First-principles data

bare W(100) slab, one impact of a neutral 15 eV He atom, 0° off-normal, 0 K slab, initial line of flight 1.41 and 1.74 Å from two W atoms of the top layer, depth z positive into the slab from the outermost host atom by r²SCAN molecular dynamics (remark: one trajectory, not a mean) → potential energy change at 17.5 fs 14.50 eV, potential energy change at 18.6 fs 12.21 eV, potential energy change at 25.7 fs 4.76 eV, potential energy change at 31.4 fs 0.92 eV, potential energy change at 34 fs 0.63 eV, potential energy change at 39.2 fs 0.67 eV
uncovered (-111) face of HfO2 in the monoclinic phase, one impact of a neutral 5 eV F atom, incident along the normal, aimed at a point 0.1 Å from the highest Hf atom, on a line that passes 1.69 Å from O at the top and 0.10 Å from Hf 0.9 Å below the top, slab at 0 K, depths below the host's highest atom, negative above it by r²SCAN molecular dynamics (remark: the total energy wasn't well conserved; one trajectory, not a mean) → potential energy change at 1.2 fs -0.18 eV, potential energy change at 9.9 fs -0.35 eV, potential energy change at 18.3 fs -0.88 eV, potential energy change at 26.2 fs -1.73 eV, potential energy change at 34.9 fs 4.04 eV, potential energy change at 38.9 fs 1.23 eV
clean Si(100) surface with the p(2×2) buckled-dimer reconstruction, one impact of a neutral 35 eV Ar atom, arriving at 90° to the surface plane, directed at a point 0.1 Å from the highest silicon atom, line of approach 0.10 Å from top Si and 1.82 Å from Si 1.4 Å down from the top, target at 0 K, depths beneath the host's outermost atom, negative toward the vacuum by r²SCAN molecular dynamics (remark: one trajectory, not a mean) → potential energy change at 434.8 fs 13.19 eV
rearranged form of amorphous SiO2 with F, one impact of a neutral 5 eV H atom, 0° off-normal, 0 K slab, initial line of flight 0.56 Å from F (z = 1.4 Å) and 0.92 Å from Si (z = 2.3 Å), depth z positive into the slab from the outermost host atom by r²SCAN molecular dynamics (remark: one trajectory, not a mean; a learned potential made the glass) → potential energy change at 86.6 fs 0.81 eV
graphite(0001), one impact of a neutral 14 eV Ar atom, incident at 60° from the normal, on a line that passes 1.42 Å from C at the top and 1.17 Å from C at the top, slab at 0 K, depths below the host's highest atom, negative above it by r²SCAN molecular dynamics (remark: one trajectory, not a mean) → potential energy change at 1.3 fs -0.03 eV, potential energy change at 9.2 fs 0.01 eV, potential energy change at 17.1 fs 0.21 eV, potential energy change at 25.1 fs 0.68 eV, potential energy change at 33.3 fs 1.46 eV, potential energy change at 42 fs 2.70 eV
bare Pt(111) slab, one impact of a neutral 4 eV Xe atom, incidence angle 45° from the surface normal, impact parameters 1.31 and 1.61 Å to two top-layer Pt atoms, slab at 0 K, depth measured from the topmost host atom, positive inward by r²SCAN molecular dynamics (remark: one trajectory, not a mean) → potential energy change at 1.3 fs -0.07 eV, potential energy change at 27.2 fs -0.10 eV, potential energy change at 53.6 fs -0.12 eV, potential energy change at 80.1 fs -0.02 eV, potential energy change at 107.4 fs 0.49 eV, potential energy change at 137 fs 1.28 eV
Si0.5Ge0.5(100)-(2×1), with one H on each dimer atom, recoil ejection of SiH from the surface, kick along the outward normal to the group SiH as a whole, which has 3 Si-Ge bonds to the surface and whose Si lies 1.47 Å below the highest atom, 1.22 nm² cell at 0 K, one trajectory after a recoil of 8.318 eV by r²SCAN molecular dynamics → potential energy change at 7.36 fs 1.00 eV, potential energy change at 15.29 fs 2.99 eV, potential energy change at 24.3 fs 4.67 eV, potential energy change at 35.74 fs 5.43 eV, potential energy change at 50.16 fs 5.64 eV, potential energy change at 68.51 fs 6.29 eV